First-principles data

crystal	case	method	remark	+1/0 CTL with respect to the VBM of Si [eV]
interstitial H near the SiO2/Si(111) interface	2.0 Å from interface 1 in a-SiO2, bonded to 1 O for q = +1 and to 1 Si for q = -1	HISS	one site in one model; its rebonding leaves an atom further out short of a bond; the defect moves or rebonds away from this site; the same calculation in HSE06 missed its lab check	0.78